DFT results

[DFT-HSE06] (101) tetragonal Mn₂SrAs₂ surface in I4/mmm, outermost layer As, subsurface Mn, from the bulk band edges: conduction band minimum below the vacuum level = 3.99 eV
[DFT-HSE06] Cu₂Zn₀.₃₃₃Mg₀.₆₆₇SiSe₄ in Pmn2₁, chemically disordered alloy: band gap from the valence band maximum to the conduction band edge near k = (0, 0, 0.4) = 2.34 eV